Computed values

| Formula | System | Theory | Remark | Average length of the stretching bonds [Å] |
|---|---|---|---|---|
| α-cristobalite SiO₂(101) surface with 4.9 single silanol groups per nm² | band of the O-H stretch of weakly hydrogen-bonded OH bonded to Ru and Si (one mode per cell) at the reacting site after the step O-H* + Ru(EtCp)(dmpd) → O-Ru(dmpd)* + EtCpH (dmpd = 2,4-dimethylpentadienyl), in-plane cell area of 1.6 nm² | PBEsol | the product may have lower forms | 0.986 |